First-principles data

formula & symmetry & theory & offset of the lowest direct bandgap above the fundamental bandgap (HSE06 hybrid functional with spin–orbit interaction) [eV] & decrease in the HSE06 bandgap on including SOC [eV] \\
\hline
monoclinic NaSbS2 & C2/c & HSE06 with spin-orbit coupling & 0.00 & 0.04 \\
BaGa2As2 & P21/c & HSE06 with spin-orbit coupling & 0.14 & 0.07 \\